Computed values

Σ5 (310)[001] symmetric tilt grain boundary in bcc Mo, pulled along its normal at 0 K with the lateral lattice held, 52-site bicrystal 5.2 Å across at its narrowest with boundaries 13 Å apart, 520 eV cutoff, strain counted from the clean bicrystal's length, tension positive | RPBE (remark: not fully relaxed) | normal stress at 11.25% strain 16.7 GPa | normal stress at 12% strain 16.3 GPa
Si segregated to a substitutional site at the Σ5 (210)[001] STGB in fcc Cu, one Si atom per 0.14 nm² of boundary, pulled along its normal at 0 K with the lateral lattice held, 30-site bicrystal 3.6 Å across at its narrowest with boundaries 12 Å apart, strain counted from the clean bicrystal's length, tension positive | RPBE (remark: not fully relaxed; a rearranged structure's, as it has already given way in part) | normal stress at 15% strain 8.8 GPa | normal stress at 21% strain 7.2 GPa
Cd substituting for Ti at the (11-21)[1-100] symmetric tilt grain boundary in hcp Ti, one Cd atom per 0.25 nm² of boundary, pulled along its normal at 0 K with the lateral lattice held, 36-site bicrystal 5.1 Å across at its narrowest with boundaries 13 Å apart, strain counted from the clean bicrystal's length, tension positive | GGA-PBEsol (remark: a lower structure of the boundary may exist; the cell's two boundaries interact; the boundary hardly binds this guest, so it's unlikely to reach this coverage; not fully relaxed) | normal stress at 23.25% strain 11.1 GPa | normal stress at 24% strain 10.9 GPa
Pb segregated to a substitutional site at the Σ5 (210)[001] STGB in fcc Al, one Pb atom per 0.18 nm² of boundary, pulled along its normal at 0 K with the lateral lattice held, 32-site bicrystal 4.0 Å across at its narrowest with boundaries 15 Å apart, strain counted from the clean bicrystal's length, tension positive | GGA-PBEsol (remark: not fully relaxed) | normal stress at 24% strain 4.3 GPa | normal stress at 27% strain 4.3 GPa